We ran HSE06 on HfCaNa2Te4 (No. 10) (+1% biaxial strain in the (010) plane) and found that its unit-cell edge length a is 7.688 Å, its lattice parameter b is 4.284 Å, its c is 7.938 Å, its density is 5.170 g/cm3, its average nearest-neighbor distance is 3.032 Å and its min. Hf–1NN distance is 2.899 Å.
When BiAgTe2 (No. 122) is calculated with TM, the E_f is 0.08 eV per atom.
When Zr2La2S7 (No. 227) is calculated with SevenNet-0 (machine-learned potential), the modulus of rigidity (Hill average) is 24.09 GPa, the VRH-averaged elastic modulus E is 65.18 GPa, the stiffness matrix element C11 is 114.8 GPa, the stiffness matrix element C12 is 53.27 GPa, the stiffness matrix element C44 is 20.44 GPa and the Poisson's ratio (Hill) is 0.353.
When Ni2RuGe4 (No. 166) is calculated with r2SCAN, the DOS near E_F (about ±0.2 eV) is 0.485 states/eV per atom.
When Pt4Co2Ru2Fe (No. 8) is calculated with PET-OMat-S (machine-learned potential), the compression modulus is 88 GPa.
We ran LDA on Rb2MnBr4 (I4/mmm) (on the lattice of Rb2MnCl4) and found that its DOS near E_F (about ±0.2 eV) is 0.131 states/eV per atom, its spin polarization near E_F is -42.87 % and its largest on-site spin moment is 3.962 Bohr magnetons.
When TiPt2TeSe5 (No. 8) is calculated with MACE-MPA-0 (machine-learned potential) (remark: doubtful: it relaxed to a cell whose proportions differ from the given one's by over 8%), the E_f is -0.56 eV per atom.
When InGaPAs (Pmm2) (-0.8% biaxial strain in the (001) plane) is calculated with r2SCAN, the conduction-band effective mass is 0.06 mₑ.
We ran r2SCAN on Ir2Co3PtAl2 (Pmmm) (-1% biaxial strain in the (001) plane) and found that its magnetic moment per atom is 0.82 μB per atom.
When NiBaO3 (No. 186) (+0.75% biaxial strain in the (0001) plane) is calculated with DSH, the calculated VBM–CBM gap is 4.02 eV.
When Au3AgIn2 (P3m1) is calculated with PET-OMat-S (machine-learned potential) (remark: without LO-TO splitting), the top zone-centre optical mode is 155 cm⁻¹.
We ran HSE06 on Hg5S2SeTe2 (No. 12) and found that its calculated VBM–CBM gap is 0.00 eV.
We ran r2SCAN+D3(BJ) on urea phase IV (CH4N2O) (at 0.5 GPa) and found that its calculated VBM–CBM gap is 6.11 eV.
When BSe (No. 194) is calculated with r2SCAN+rVV10, the density is 5.594 g/cm3, the average nearest-neighbor distance is 2.374 Å, the unit-cell edge length a is 3.274 Å, the c is 5.741 Å and the shortest B nearest-neighbor distance is 2.374 Å.
When SrBa2Br6 (No. 189) is calculated with vdW-DF3-opt2, the calculated VBM–CBM gap is 3.50 eV.
We ran r2SCAN on AlMgNO (No. 26) and found that its E_f is -2.23 eV per atom.
When CTe2 (No. 136) (at 1 GPa) is calculated with PBEsol+D3(BJ), the V/N is 26.6 Å³ per atom.
We ran r2SCAN on W2Si3Ge (No. 38) and found that its unit-cell edge length a is 4.210 Å, its lattice parameter b is 3.243 Å, its c is 12.39 Å, its density is 10.30 g/cm3 and its average nearest-neighbor distance is 2.600 Å.
When Ti2HfSe6 (No. 12) (-1.6% biaxial strain in the (001) plane) is calculated with HSE06 (remark: doubtful), the calculated min. direct gap is 0.674 eV.
We ran r2SCAN on BiNa2LaS4 (No. 2) (-1% uniaxial strain along [001]) and found that its maximum distance from Na to its first-shell neighbors is 3.021 Å and its mean lateral strain ε_lat is 0.228 %.
We ran r2SCAN on Ni2S3 (No. 148) (on the lattice of Ni2Se3) and found that its DOS near E_F (about ±0.2 eV) is 0.628 states/eV per atom.
We ran LDA on Lu2Cu2S5 (P42/m) (remark: doubtful: it includes the strain energy of another functional's geometry) and found that its E_f is -1.15 eV per atom.
When NiCo4Fe5 (No. 83) (+4.5% shear strain between [100] and [001]) is calculated with PBEsol+DMFT, the long-time d-shell moment in the paramagnet (maximum over sites) is 2.318 Bohr magnetons and the maximum instantaneous local moment of a d shell is 2.616 Bohr magnetons.
When CrW2TiN4 (No. 156) (P3m1 order with 9% unlike pairs) is calculated with v2-sregTM, the DOS near E_F (about ±0.4 eV) is 0.554 states/eV per atom.